First-principles data

With r2SCAN+D3(BJ)-ATM, we obtain for BaCu2TiTe3Se [P1] an E_f of -0.87 eV per atom.
Calculations on In₂Te₅ [I4/m, No. 87] with rSCAN (remark: doubtful: it includes the strain energy of another functional's geometry) yield an E_f of -0.32 eV per atom. In experiments on In2Te5 (phase not stated), the formation enthalpy is -175.3 kJ/mol (298.15 K).
Calculations on MgCdSnSe₂S [Cm, No. 8] with PET-OMat-S (machine-learned potential) yield an E_f of -0.70 eV per atom.
With DFT (LDA), we obtain for Fe₂Ni₃Cu [P4/mmm, No. 123] (remark: doubtful: it includes the strain energy of another functional's geometry) an E_f of -0.01 eV per atom.
Calculations on In2Ga [C2/m] with DFT-PBEsol yield an E_f of 0.03 eV per atom.
With DFT-PBEsol, we obtain for YPd2In [Fm-3m] an E_f of -0.83 eV per atom.
With DFT-PBEsol, we obtain for Zr₂IrCo₃ [R3̄m, No. 166] an E_f of -0.50 eV per atom.
Calculations on AgCuZn₄ [P4/mmm, No. 123] with WC (remark: doubtful: it includes the strain energy of another functional's geometry) yield an E_f of 0.11 eV per atom.
With DFT-r2SCAN, we obtain for SrVZnF₆ [P312, No. 149] an E_f of -3.27 eV per atom.
With SevenNet-l3i5 (machine-learned potential), we obtain for Lu6TeO12 [R-3] an E_f of -3.21 eV per atom.
With DFT-HSE06, we obtain for NaGaTe₂ [P3̄m1, No. 164] (remark: doubtful: it includes the strain energy of another functional's geometry) an E_f of -0.54 eV per atom.
Calculations on NaBeAs [P4/nmm, No. 129] with DFT-PBEsol yield an E_f of -0.38 eV per atom.
Calculations on HgZn₄S₅ [I4̄m2, No. 119] with PET-MAD-S 1.6+D3(BJ) (machine-learned potential) yield an E_f of -0.89 eV per atom.
With DFT-PBEsol, we obtain for Y₂Sc₂AlN₅ [R3m, No. 160] an E_f of -1.71 eV per atom.
Calculations on Nb₃Zn [Pm3̄n, No. 223] with PET-OMat-S (machine-learned potential) yield an E_f of 0.03 eV per atom.
Calculations on V₃Ag₂ [I4/mmm, No. 139] with r2SCAN+SOC yield an E_f of 0.16 eV per atom.